Formula & System & Method & Remark & r(O-H) [Å] & r(O-Si) [Å] & d(O–Al_ads) [Å] & H···O hydrogen-bond length (as donor) [Å] \\
\hline
amorphous SiO2 with 4.1 OH per nm² & surface O atom (bonded to H and Si, and to Al of the adsorbate; donating an H bond to O; 0.1 Å below the adsorbate-free surface's top heavy atom) beside intact adsorbed AlMeCl2, coverage 0.69 per nm² & r2SCAN+rVV10 & one small patch, and a learned potential made the glass; the surface is metastable, as it has a lower form & 1.05 & 1.64 & 1.87 & 1.41 \\